Simulation summary

BeZn₃S₄ in P4̄3m, cubic, +0.8% [001] uniaxial strain by DFT-HSE06 => computed band gap 4.0 eV